When a Hf atom (bonded to 5 O at 1.93 to 2.36 Å; 4.0 Å from the defect's centre; 0.7 Å into the amorphous HfO2 from the interface) at an O vacancy with added H (charge +3; 0.9 Å into the amorphous HfO2 from the interface) in a stack of amorphous HfO2 film on amorphous SiO2 is calculated with PBEsol ΔSCF on HSE06 geometries (remark: atoms' shifts narrowly missed their lab check; one small model of the interface; includes a wider rearrangement of the stack; atoms move off their sites; the passivant doesn't stay bonded at the defect; the frozen core made Hf's shifts 21% too large in test molecules), the ΔEB(Hf 4f) referenced to the average line position inside the a-HfO2 layer without the defect is 0.94 eV, the initial-state contribution to the Hf 4f core-level shift relative to the mean line position inside defect-free amorphous HfO2 is 0.73 eV and the final-state contribution to the Hf 4f core-level shift relative to the mean line inside defect-free amorphous HfO2 is 0.21 eV.